First-principles data

At the DD-RSH-CAM level, a Mo interstitial defect in wurtzite beryllium oxide (remark: a lower state may be missing; less sure for a partly filled d or f shell; an unsure finite-size correction; the carriers may be the host's own; a charge may not be stable; the host's gap may be too wide; the guest may have taken a host atom's site; this method missed its lab check) shows an E(+6/+5) - E_VBM of 0.40 eV and an E_CBM - E(+6/+5) of 11.27 eV. According to RPBE, a Si dangling bond (backed by two Si and one O) near the interface of HfO2/SiO2 on Si(001) (0.5 Å into the Si from interface 4, the lower (001) face of Si against SiO2, total charge 0, reaction: Si-H + H2S → Si-SH + H2) (remark: one path at one site in one model; the products have a lower arrangement; not checked against measurements) has an energy of the final configuration relative to an isolated uncharged passivated centre and one H2S molecule in vacuum of 0.79 eV.